Simulation summary

When bismuth incorporated on the barium sublattice (Bi_Ba) in Ruddlesden-Popper ZrBa2O4 (on 1 of 10 sublattice sites) is calculated with PBEsol (remark: doubtful: the result may have an error that comes from the set-up or the analysis), the average distance from the dopant site to its 9 nearest neighbors is 2.969 Å.

We ran r2SCAN on phosphorus incorporated on the bismuth sublattice (P_Bi) (9-fold site) in Bi3La7N2 (I4/mmm, #139) (on 1 of 6 sublattice sites) (remark: doubtful: the result may have an error that comes from the set-up or the analysis) and found that its average distance from the dopant site to its 9 nearest neighbors is 3.383 Å.

When cadmium incorporated on the silver sublattice (Cd_Ag) in Ag2Mg13 (P-1, #2) (on 1 of 6 sublattice sites) is calculated with r2SCAN, the average distance from the dopant site to its 9 nearest neighbors is 3.006 Å and the atomic volume change ΔΩ/Ω_0 is 1.297 %.

We ran r2SCAN on zinc incorporated on the copper sublattice (Zn_Cu) (next to 3 In and 6 Y) in InCuY (P31m, #157) (on 1 of 9 sublattice sites) and found that its average distance from the dopant site to its 9 nearest neighbors is 2.969 Å and its atomic volume change ΔΩ/Ω_0 is 0.726 %.